DFT results

HfS$_{2}$ (space group R-3m), -0.5% uniaxial deformation along [0001]
functional: rev-vdW-DF2
E$_{strained}$ − E$_{unstrained}$: 0.116 meV per atom
uniaxial normal stress (compression negative): -0.179 GPa

HfSi3C4 (space group P-4m2), on the lattice of TiSi3C4
functional: DFT-LDA
calculated band gap: 0.45 eV

K3RbSnGeAs4 (space group P1)
functional: MACE-MPA-0 (machine-learned potential)
bulk modulus K: 22 GPa

MgSnSeO6 (space group P312)
functional: SevenNet-l3i5 (machine-learned potential)
Voigt–Reuss–Hill shear modulus: 49.66 GPa
Young's modulus E in the Hill approximation: 129.6 GPa
stiffness matrix element C11: 241.7 GPa
stiffness matrix element C12: 119.1 GPa
stiffness matrix element C13: 49.26 GPa
stiffness matrix element C33: 142.4 GPa

MgGe$_{4}$O$_{9}$ (space group C2)
functional: r²SCAN
E$_{form}$: -1.89 eV atom⁻¹

Cu$_{3}$AsSe$_{4}$ (space group P-43m)
functional: r²SCAN
ρ$_{calc}$: 5.628 g/cm³
average nearest-neighbor distance: 2.394 Å
unit-cell edge length a: 5.556 Å
mean Se–neighbor distance (4 nearest neighbors): 2.407 Å
measured: Cu3AsSe4 (sphalerite): density = 5.61 g/cm³ (experimental)

CH$_{4}$ (space group I-43m), at 1 gigapascals
functional: PBEsol+D3(BJ)
lowest ω$_{opt}$(Γ) (< 0 if imaginary): 213.0 cm⁻¹

Ba$_{2}$CuZnGe$_{2}$ (space group P-6m2)
functional: TM
density of states within about 0.2 eV of the Fermi energy: 0.478 states/eV per atom

HfTaNbMo3 (space group Cmm2), on the lattice of TiTaNbMo3
functional: PBEsol+DMFT
largest local d moment surviving at long times in the paramagnet: 0.096 μ_B
max. instantaneous d moment: 1.754 μ_B
mass enhancement factor: 1.058

CsC$_{2}$O$_{2}$ (space group C2/m), +2.4% [010] uniaxial strain, lateral dimensions fixed
functional: GGA-PBEsol
E$_{strained}$ − E$_{unstrained}$: 1.427 meV per atom
uniaxial normal stress (compression negative): 0.994 GPa

Ti$_{2}$MoNi (space group Fm-3m)
functional: r²SCAN
E$_{form}$: -0.29 eV atom⁻¹

cubic ZrN, +3% equibiaxial strain in (111)
functional: r²SCAN
room-temperature resistivity: 17.2 μΩ cm
measured: unstrained ZrN (cubic, Fm-3m): resistivity = 21.1 μΩ cm